Computed values

r2SCAN+U and HSE06 gives CrSnSbO<sub>6</sub> [P4<sub>2</sub>nm] (remark: signs depend on the cell's orientation) a piezoelectric coefficient e15 of -0.04 C/m2, a piezoelectric coefficient e31 of -0.04 C/m2 and a piezoelectric coefficient e33 of 0.04 C/m2. r2SCAN+rVV10 and PBEsol+U gives MnGa<sub>2</sub>TeSe<sub>3</sub> [P1] (remark: signs depend on the cell's orientation) a piezoelectric coefficient e11 of 0.04 C/m2, a piezoelectric coefficient e12 of -0.01 C/m2, a piezoelectric coefficient e13 of 0.00 C/m2, a piezoelectric coefficient e14 of -0.04 C/m2, a piezoelectric coefficient e15 of -0.03 C/m2 and a piezoelectric coefficient e16 of 0.00 C/m2. r2SCAN+U and HSE06 gives ZrV2O6 [Cm] (remark: signs depend on the cell's orientation) a piezoelectric coefficient e31 of -0.20 C/m2, a piezoelectric coefficient e32 of 0.77 C/m2, a piezoelectric coefficient e33 of 1.79 C/m2 and a piezoelectric coefficient e35 of 0.86 C/m2. r2SCAN+U and HSE06 gives Ni<sub>2</sub>Fe<sub>3</sub>P<sub>6</sub>TeO<sub>24</sub> [R3] (remark: signs depend on the cell's orientation) a piezoelectric coefficient e11 of -0.08 C/m2, a piezoelectric coefficient e14 of 0.01 C/m2, a piezoelectric coefficient e15 of 0.02 C/m2, a piezoelectric coefficient e22 of -0.16 C/m2, a piezoelectric coefficient e31 of 0.21 C/m2 and a piezoelectric coefficient e33 of 0.27 C/m2. r2SCAN predicts that Bi<sub>4</sub>MgO<sub>8</sub> [P1] (remark: signs depend on the cell's orientation) has a piezoelectric coefficient e31 of 0.09 C/m2, a piezoelectric coefficient e32 of 0.63 C/m2, a piezoelectric coefficient e33 of 1.09 C/m2, a piezoelectric coefficient e34 of 0.56 C/m2, a piezoelectric coefficient e35 of -0.63 C/m2 and a piezoelectric coefficient e36 of -0.56 C/m2. r2SCAN+rVV10 and r2SCAN gives Mg2Sn2As3P [C2] (remark: signs depend on the cell's orientation) a piezoelectric coefficient e14 of -0.04 C/m2, a piezoelectric coefficient e16 of 0.09 C/m2, a piezoelectric coefficient e21 of 0.06 C/m2, a piezoelectric coefficient e22 of 0.01 C/m2, a piezoelectric coefficient e23 of -0.11 C/m2 and a piezoelectric coefficient e25 of -0.05 C/m2. r2SCAN gives SrB5O7F3 [Cmc21] (remark: signs depend on the cell's orientation) a piezoelectric coefficient e15 of 0.06 C/m2, a piezoelectric coefficient e24 of 0.03 C/m2, a piezoelectric coefficient e31 of -0.05 C/m2, a piezoelectric coefficient e32 of 0.21 C/m2 and a piezoelectric coefficient e33 of 0.34 C/m2. r2SCAN+U and HSE06 gives Ni<sub>2</sub>GaSbO<sub>6</sub> [R3] (remark: signs depend on the cell's orientation) a piezoelectric coefficient e11 of -0.08 C/m2, a piezoelectric coefficient e14 of 0.05 C/m2, a piezoelectric coefficient e15 of 0.55 C/m2, a piezoelectric coefficient e22 of 0.24 C/m2, a piezoelectric coefficient e31 of 0.35 C/m2 and a piezoelectric coefficient e33 of 0.15 C/m2. r2SCAN+rVV10 and r2SCAN predicts that SnSbBS4 [P21] (remark: signs depend on the cell's orientation) has a piezoelectric coefficient e34 of -0.02 C/m2 and a piezoelectric coefficient e36 of 0.00 C/m2. r2SCAN gives Ba<sub>2</sub>Ti<sub>11</sub>O<sub>24</sub> [P1] (remark: signs depend on the cell's orientation) a piezoelectric coefficient e31 of -0.11 C/m2, a piezoelectric coefficient e32 of 0.22 C/m2, a piezoelectric coefficient e33 of 0.48 C/m2, a piezoelectric coefficient e34 of -0.36 C/m2, a piezoelectric coefficient e35 of -0.21 C/m2 and a piezoelectric coefficient e36 of -0.25 C/m2. r2SCAN+rVV10 and r2SCAN gives Bi3InS6 [R3m] (remark: signs depend on the cell's orientation) a piezoelectric coefficient e15 of -0.54 C/m2, a piezoelectric coefficient e22 of 1.57 C/m2, a piezoelectric coefficient e31 of -0.17 C/m2 and a piezoelectric coefficient e33 of -0.09 C/m2. r2SCAN and HSE06 predicts that BiTiRuO<sub>6</sub> [P312] (remark: signs depend on the cell's orientation) has a piezoelectric coefficient e14 of -0.57 C/m2 and a piezoelectric coefficient e22 of 0.74 C/m2. r2SCAN+rVV10 and r2SCAN predicts that LiC<sub>5</sub>H<sub>3</sub>O<sub>4</sub>N<sub>2</sub>·H<sub>2</sub>O [P1] (remark: signs depend on the cell's orientation) has a piezoelectric coefficient e31 of -0.26 C/m2, a piezoelectric coefficient e32 of -0.24 C/m2, a piezoelectric coefficient e33 of -0.29 C/m2, a piezoelectric coefficient e34 of -0.15 C/m2, a piezoelectric coefficient e35 of -0.07 C/m2 and a piezoelectric coefficient e36 of -0.19 C/m2. r2SCAN gives Li<sub>2</sub>B<sub>6</sub>O<sub>9</sub>F<sub>2</sub> [Cc] (remark: signs depend on the cell's orientation) a piezoelectric coefficient e11 of 0.05 C/m2, a piezoelectric coefficient e12 of 0.30 C/m2, a piezoelectric coefficient e13 of -0.17 C/m2, a piezoelectric coefficient e15 of -0.15 C/m2, a piezoelectric coefficient e24 of -0.03 C/m2 and a piezoelectric coefficient e26 of 0.26 C/m2. r2SCAN+U and HSE06 predicts that SrLaMnSbO6 [Pc] (remark: signs depend on the cell's orientation) has a piezoelectric coefficient e31 of 0.05 C/m2, a piezoelectric coefficient e32 of -0.17 C/m2, a piezoelectric coefficient e33 of -0.11 C/m2 and a piezoelectric coefficient e35 of -0.06 C/m2. r2SCAN+rVV10 and r2SCAN predicts that C5H8LiNO4 [P1] (remark: signs depend on the cell's orientation) has a piezoelectric coefficient e21 of -0.17 C/m2, a piezoelectric coefficient e22 of 0.47 C/m2, a piezoelectric coefficient e23 of 0.02 C/m2, a piezoelectric coefficient e24 of -0.04 C/m2, a piezoelectric coefficient e25 of 0.02 C/m2 and a piezoelectric coefficient e26 of 0.01 C/m2. r2SCAN and HSE06 predicts that CuZn<sub>2</sub>WO<sub>6</sub> [P1] (remark: signs depend on the cell's orientation) has a piezoelectric coefficient e31 of -0.13 C/m2, a piezoelectric coefficient e32 of 0.47 C/m2, a piezoelectric coefficient e33 of -0.03 C/m2, a piezoelectric coefficient e34 of -0.51 C/m2, a piezoelectric coefficient e35 of 0.02 C/m2 and a piezoelectric coefficient e36 of -0.55 C/m2. PBEsol+U predicts that SnV<sub>3</sub>O<sub>8</sub> [P1] (remark: signs depend on the cell's orientation) has a piezoelectric coefficient e21 of -0.21 C/m2, a piezoelectric coefficient e22 of -0.12 C/m2, a piezoelectric coefficient e23 of -0.21 C/m2, a piezoelectric coefficient e24 of -0.16 C/m2, a piezoelectric coefficient e25 of -0.03 C/m2 and a piezoelectric coefficient e26 of 0.31 C/m2. r2SCAN+rVV10 and r2SCAN predicts that AgMg2InSe4 [I-42m] (remark: signs depend on the cell's orientation) has a piezoelectric coefficient e14 of -0.22 C/m2 and a piezoelectric coefficient e36 of -0.23 C/m2. r2SCAN+rVV10 and r2SCAN predicts that CuCd<sub>2</sub>GaSe<sub>4</sub> [I-42m] (remark: signs depend on the cell's orientation) has a piezoelectric coefficient e14 of -0.22 C/m2 and a piezoelectric coefficient e36 of -0.10 C/m2. r2SCAN gives Be4Si2O7(OH)2 [Cmc21] (remark: signs depend on the cell's orientation) a piezoelectric coefficient e15 of 0.02 C/m2, a piezoelectric coefficient e24 of 0.09 C/m2, a piezoelectric coefficient e31 of 0.21 C/m2, a piezoelectric coefficient e32 of 0.33 C/m2 and a piezoelectric coefficient e33 of 0.64 C/m2. r2SCAN+rVV10 and r2SCAN gives MgCdZn<sub>2</sub>Te<sub>4</sub> [I-42m] (remark: signs depend on the cell's orientation) a piezoelectric coefficient e14 of 0.05 C/m2 and a piezoelectric coefficient e36 of 0.02 C/m2. r2SCAN+rVV10 and r2SCAN predicts that Sr<sub>4</sub>Bi<sub>2</sub>O [I4mm] (remark: signs depend on the cell's orientation) has a piezoelectric coefficient e15 of 0.01 C/m2, a piezoelectric coefficient e31 of -0.16 C/m2 and a piezoelectric coefficient e33 of 2.28 C/m2. r2SCAN gives Zr<sub>3</sub>Ni<sub>4</sub>Bi<sub>2</sub>Sb<sub>2</sub> [I-42m] (remark: signs depend on the cell's orientation) a piezoelectric coefficient e14 of -0.09 C/m2 and a piezoelectric coefficient e36 of -0.05 C/m2.